DFT results

| Crystal | Symmetry | Case | Functional | Remark | Formation energy [eV/atom] |
|---|---|---|---|---|---|
| GaSc₂N₃ | No. 71 | - | PBE | - | -1.22 |
| Hf2Zr2CN3 | Cm | 4 + 4 superlattice | r2SCAN | - | -1.82 |
| Ni₂PtPdCo | No. 7 | m/n superlattice, m = 2, n = 2 | PBE | doubtful: it includes the strain energy of another functional's geometry | 0.04 |
| Mg₂CaSb₂ | No. 164 | - | PET-OMat-S (machine-learned potential) | - | -0.71 |